First-principles data

At the rev-vdW-DF2 level, atomic Ni adsorbed on Al/Ni-terminated NiAl(110) precovered with 6.4 O per nm² (0.94 nm² of surface per periodic cell) (remark: this method missed its lab check on clean surfaces; the search may have missed a lower arrangement of the layer) shows a formation energy, Ni(s) reference of 1.03 eV and a change in adsorbate binding energy from the clean surface (positive = weakened, negative = strengthened) of 0.07 eV.
At the HSE06 on r2SCAN geometries level, an H atom (neighbours Zn at 1.66 Å (which has 3 O), In at 2.02 Å (4 O); nearest O at 2.58 and 2.76 Å) at an O vacancy holding one H (charge +1; as H on metal; the missing O was bonded to 3 In and 1 Zn; nearest metals Zn at 1.8 Å, In at 2.1 Å, In at 2.5 Å, In at 2.6 Å and Zn at 3.6 Å) in amorphous InGaZnO_x (In/Ga/Zn molar ratio 3/1/2) (remark: such values missed their lab check, which had only other elements; a learned potential made the glass) shows a ²H quadrupole coupling constant C_Q of 0.059 MHz and an asymmetry ηQ of the quadrupole coupling tensor of 0.17.
According to transition-state theory on optB88-vdW//r2SCAN+rVV10, HfCl4 adsorbed on a full inhibitor layer of butanethiol (bound by BuSH + OH* → C4H9S* + H2O; 3.1 per nm²) on amorphous Ta2O5 with 4.7 OH per nm² (1.27 nm² cell) (remark: not checked against measurements; one patch of a glass that a learned potential made; the slab has a lower form; with estimated vibrations) has an activation energy of non-dissociative desorption at 250 °C (Arrhenius) of 1.41 eV, a common logarithm of k_des in s⁻¹ for the molecularly adsorbed species leaving intact at 150 °C of 0.6, a common logarithm of k_des in s⁻¹ for the molecularly adsorbed species leaving intact at 250 °C of 3.9 and a common logarithm of k_des in s⁻¹ for the molecularly adsorbed species leaving intact at 350 °C of 6.0.
At the r2SCAN+rVV10 level, the etch step (*C)3SiH + HF(g) + HF(g) → (*C)3SiF + HF(g) + H2(g) (HF replacing H, with a second HF as the proton's relay) on 4H-SiC(0001) surface with each topmost Si atom terminated by one H atom (computational cell spanning 0.98 nm² in the surface plane) (remark: on the hexagonally stacked one of this polytype's two terraces) shows a position of the slab's highest occupied electronic level after the step and loss of any gaseous product (vacuum level set to zero) of -6.31 eV, a vacuum-aligned lowest unoccupied level of the product slab, free of gaseous products of -3.49 eV and an outward surface dipole change per cell from before to after the step, with any gas-phase product removed of -0.10 e Å.
At the PBE0-D3(BJ)//ωB97X-D3(BJ) level, gaseous H2CS (name: thioformaldehyde) shows a vertical IP of 9.24 eV and an adiabatic IE of 9.20 eV.
At the r2SCAN level, an O atom (of a hydroxyl; neighbours Ga at 2.05 Å (which has 5 O), Ga at 2.10 Å (5 O), Zn at 2.18 Å (4 O); H at 0.966 Å; 0.97 Å from the defect) at interstitial H (charge -1; as a hydroxyl; nearest metals Ga at 2.5 Å, Ga at 2.6 Å, Zn at 2.6 Å, Ga at 2.8 Å and Zn at 2.9 Å) in amorphous InGaZnO₄ quenched at 270 K/ps (remark: such values missed their lab check; a learned potential made the glass; it may ionize in a larger cell; metals trap two of the electrons, and in HSE06 such forms are almost never as stable as charge +1) shows a C_Q (e²qQ/h) of ¹⁷O of -6.74 MHz and an asymmetry ηQ of the quadrupole coupling tensor of 0.58.
At the rev-vdW-DF2 with spin-orbit coupling level, AbA/CaC/AbA/BcB-stacked 4-layer MoSe₂ (stacking listed bottom to top, anions in uppercase) (remark: not checked against measurements) shows a theoretical bandgap of 0.92 eV.
At the PBEsol ΔSCF on r2SCAN+rVV10 geometries level, a C atom (bonded to H and 2 C, and to Cu of the surface; one of 2 alike) of intact adsorbed benzaldehyde on adsorbate-free Cu(111) (surface concentration Γ = 1.14 nm⁻²) (remark: not checked against measurements) shows a core-level C 1s binding-energy shift (relative to C bonded to H and 2 C in gaseous benzaldehyde, 1.38 and 1.39 Å from its heavy neighbours, after adding the adsorbate-free surface's work function) of -1.38 eV.